First-principles data

crystal & space group & theory & electron effective mass [m₀] \\
\hline
SnTaV3O12 & R3c & DFT (r2SCAN) & 2.60 \\
Li$_{3}$Rb$_{3}$Sb$_{2}$ & R-3m, rhombohedral & r2SCAN+rVV10 & 0.21 \\
Cr$_{2}$KO$_{8}$Pr & P-3m1, trigonal & DFT (r2SCAN) & 2.50 \\
BaSrHgAs2 & Cmc21 & r2SCAN+rVV10 & 0.15 \\
AgF$_{5}$Pu & C2/c, monoclinic & DFT (r2SCAN) & 23.00 \\
Li2Ce2O2TeSe & P4mm & DFT (r2SCAN) & 3.30 \\
Ba2LaInSe4 & P2/m & r2SCAN+rVV10 & 0.51 \\
F$_{8}$Na$_{2}$NiSn & Cmmm, orthorhombic & r2SCAN+U & 0.82 \\